Formula, Symmetry, Case, Method, Result
ZnNi2Sc2, "Immm, orthorhombic", "ε_biax = -2.25% in the (010) plane, all other strains zero", PET-OMAD-S (machine-learned potential), "energy relative to the unstrained cell 12.21 meV/atom; mean in-plane stress, positive in tension -5.965 GPa"
FeCuS2, "I-4, tetragonal", uniaxial [001] strain of +4.5%, SevenNet-0 (machine-learned potential), "energy relative to the unstrained cell 3.386 meV/atom; uniaxial stress, positive in tension 1.401 GPa"
Al2Mn3PdZr2, "P3m1, trigonal", biaxially strained by +1.6% in the (10-10) plane, SevenNet-0 (machine-learned potential), "energy relative to the unstrained cell 4.261 meV/atom; mean in-plane stress, positive in tension 2.504 GPa"
Bi2O3, "P31c, trigonal", biaxially strained by -2.4% in the (0001) plane, MACE-MPA-0 (machine-learned potential), "energy relative to the unstrained cell 5.611 meV/atom; mean in-plane stress, positive in tension -2.364 GPa"
D019 Ti3Sn, P63/mmc, -0.75% uniaxial strain along [0001], r2SCAN, "energy relative to the unstrained cell 0.780 meV/atom; uniaxial stress, positive in tension -1.520 GPa"
CoRb3H6, "Fm-3m, cubic", biaxially strained by +2.4% in the (111) plane, MS2, "energy relative to the unstrained cell 2.234 meV/atom; mean in-plane stress, positive in tension 1.018 GPa"
ZrS2I2, "P-1, triclinic", biaxially strained by +1.5% in the (001) plane, r²SCAN+D3(BJ), "energy relative to the unstrained cell 2.617 meV/atom; mean in-plane stress, positive in tension 0.934 GPa"
Al2Ga2AgCu3Te8, "C2, monoclinic", biaxially strained by -0.8% in the (001) plane, PBEsol, "energy relative to the unstrained cell 1.113 meV/atom; mean in-plane stress, positive in tension -0.781 GPa"
Ti2Co3NiAl10, Amm2, +1.6% uniaxial strain along [010], MACE-MPA-0 (machine-learned potential), "energy relative to the unstrained cell 2.085 meV/atom; uniaxial stress, positive in tension 2.959 GPa"
Al2W5C3, "R-3m, rhombohedral", "ε_biax = -4.5% in the (11-20) plane, all other strains zero", PET-MAD-S 1.6 (machine-learned potential), "energy relative to the unstrained cell 97.57 meV/atom; mean in-plane stress, positive in tension -29.41 GPa"
ZrB12, "Fm-3m, cubic", biaxially strained by -1.2% in the (111) plane, CHGNet 0.3.0 (machine-learned potential), "energy relative to the unstrained cell 2.669 meV/atom; mean in-plane stress, positive in tension -4.801 GPa"
Mg2PN3, "Cmc21, orthorhombic", uniaxial [010] strain of -1.2%, r2SCAN, "energy relative to the unstrained cell 1.124 meV/atom; uniaxial stress, positive in tension -2.662 GPa"